Simulation summary

According to hybrid DFT (HSE06), CsCu₂IBr₂ (Cmcm) has a theoretical minimum direct energy gap of 3.23 eV.

According to hybrid DFT (HSE06), Zr2IBr3 (Pm) has a theoretical minimum direct energy gap of 0.84 eV.

According to hybrid DFT (HSE06), RbSrAlF6 (F-43m) has a theoretical minimum direct energy gap of 9.01 eV, a density ρ of 3.45 g cm⁻³ and a decomposition energy (negative if stable) of 31 meV/atom.

At the hybrid DFT (HSE06) level, GaNbBr6 (R-3) shows a theoretical minimum direct energy gap of 0.94 eV.

At the hybrid DFT (HSE06) level, Cs₂HgSiF₆ (Fm-3m) shows a theoretical minimum direct energy gap of 5.70 eV.

According to hybrid DFT (HSE06), potassium hexafluoroniobate (P-31c) has a theoretical minimum direct energy gap of 7.76 eV.

At the hybrid DFT (HSE06) level, W₃Te₂Se₄ (Cmcm) shows a theoretical minimum direct energy gap of 1.66 eV.

At the hybrid DFT (HSE06) level, BiCdO₂Br (I4mm) shows a theoretical minimum direct energy gap of 2.91 eV.

At the hybrid DFT (HSE06) level, Li2WO4-IV (C2/c) shows a theoretical minimum direct energy gap of 5.38 eV, a theoretical band gap with SOC of 5.25 eV, a density ρ of 5.99 g cm⁻³ and a decomposition energy (negative if stable) of 33 meV/atom. As measured, Li2WO4 (R-3) has an optical gap of 3.5 eV (indirect allowed Tauc fit, UV-Vis Kubelka-Munk Tauc plot).

According to DFT (r2SCAN), Sr₂MnWO₆ (P2₁/c) has a theoretical minimum direct energy gap of 1.48 eV.

According to hybrid DFT (HSE06), rhodium diarsenide (P2₁/c) has a theoretical minimum direct energy gap of 0.76 eV. Experiment gives RhAs2 (P21/c) an optical gap of 1.15 eV (powder, 298 K, diffuse reflectance).

At the hybrid DFT (HSE06) level, CsLi₂Cl₃ (P-4m2) shows a theoretical minimum direct energy gap of 7.01 eV.